DFT results

V4MnMo3 (P4/mmm, No. 123), ordered, space group P4/mmm, 50% unlike pairs / RPA@r2SCAN / energy per atom referenced to the Im-3m atomic arrangement: -19.30 meV per atom